First-principles data

[HSE06] an O vacancy near the interface of amorphous Al2O3 on amorphous In3GaZn2O8, 1.4 Å into the amorphous In3GaZn2O8 from interface 2, at a site bonded to 1 Ga + 2 In + 1 Zn (remark: one site in one model; a metastable level; the glass itself may hold the carrier; not converged with the cell's size; this method missed its lab check): transition level above valence band of amorphous In3GaZn2O8 (+1/0) = 1.82 eV, transition level below conduction band of amorphous In3GaZn2O8 (+1/0) = 0.44 eV, transition level above valence band of amorphous Al2O3 (+1/0) = 2.32 eV, transition level below conduction band of amorphous Al2O3 (+1/0) = 3.12 eV
[r2SCAN ΔSCF on r2SCAN+rVV10 geometries] pristine Ru(0001), W atom (in C10H24N3W; bonded to 3 N, and to Ru of the surface) of reacted W(NtBu)2(NMe2)2 (split into C10H24N3W (on Ru) and C2H6N (on Ru)), surface coverage 0.63 nm⁻² (remark: its lab check passed, but had no case like this; its calibration, in a metal, may not carry over; other products may be lower; less sure for a transition metal in a compound): core-level W 4f7/2 binding energy (from the Fermi level, calibrated to one measured line) = 32.09 eV
[r2SCAN molecular dynamics] bare Cu(111) surface, recoil ejection of Cu from the surface, recoil atom: outermost Cu, Cu–Cu bonds to surface: 9, direction: outward normal, recoil energy: 5.187 eV, cell area: 0.66 nm², temperature: 0 K, trajectories: 1 (remark: may be off, as the trajectory didn't conserve energy well): rise of the Cu (at 132.1 fs) = 3.58 Å, rise of the Cu (at 167.97 fs) = 4.07 Å
[transition-state theory on ωB97M-V//r2SCAN+rVV10] amorphous Ta2O5 with 4.7 OH/nm², reaction BuPO3H2 → PC4H10O3* + H* (BuPO3H2 = butylphosphonic acid), surface cell area 1.27 nm², p = 10 Pa (remark: r2SCAN+rVV10 missed its lab check on sticking probabilities; a higher saddle may lie on the way; no saddle was found; one patch of a glass that a learned potential made; the slab has a lower form): log10 of the forward rate per site in s⁻¹, ignoring the reverse reaction (250 °C) = 4.3
[r2SCAN with semicore states] a-InGaZnO (In:Ga:Zn = 10:1:1), O atom (bonded to 3 In and 1 Ga at 1.84 to 2.32 Å) (the lower in coupling of 2 such), pristine, quenched model 1 (remark: such values missed their lab check; a learned potential made the glass): quadrupole coupling C_Q of ¹⁷O = -2.65 MHz
[r2SCAN+rVV10] titanium atom replacing molybdenum in a free-standing 2H-MoS2 monolayer (remark: not checked against measurements): formation energy when neutral (from hcp Ti and bcc Mo) = -0.21 eV
[r²SCAN] chlorine substituting for oxygen in amorphous indium gallium zinc oxide (In:Ga:Zn = 4:1:1), on a threefold O site with In neighbors at 2.11, 2.11 and 2.11 Å in the pristine host, Fermi energy at the conduction band edge, with respect to ½Cl2 and ½O2 (remark: a learned potential made the glass; not checked against measurements; one site in one model; may include the glass's own relaxation; in a larger cell the conduction band may take its electrons): formation energy (charge -1) = 3.56 eV
[r²SCAN] c-boron phosphide, Fe_i: distance from the Fe atom to its nearest neighbour, B (charge +1) = 2.03 Å